Calculated properties

β-Si3N4 in P63/m, B on Si's site, charge 0, spin 1/2, about Cs symmetry, nucleus: N with 1 B at 1.74 Å and 2 Si at 1.81 Å, with the most spin / HSE06 / principal component of A(¹⁴N) with the smallest absolute value -4.95 MHz / principal component of A(¹⁴N) with the second-largest magnitude -5.21 MHz / ¹⁴N hyperfine A-tensor eigenvalue with the largest absolute value 105 MHz / core-polarization correction to the ¹⁴N Fermi-contact hyperfine coupling -36.9 MHz